Calculated properties

GeSi6C (Amm2), -1.5% uniaxial strain along [001] by optB86b-vdW → calculated energy band gap 0.0 eV
CaInVF6 (P312, trigonal), uniaxially strained by +2% along [0001], zero transverse strain by HSE06 → calculated energy band gap 3.5 eV
HfSe3 (P21/m), +2% uniaxial strain along [100], other dimensions held by TM → calculated energy band gap 0.6 eV [measured: unstrained HfSe3 (ZrSe3 type, P21/m): optical gap = 1.02 eV (diffuse reflectance spectroscopy)]
Ag15P4S16Cl3 (I-43d, cubic), -3% (110) biaxial strain by r2SCANh (remark: doubtful: the k-points may have missed a band edge, or a crossing of bands) → calculated energy band gap 2.5 eV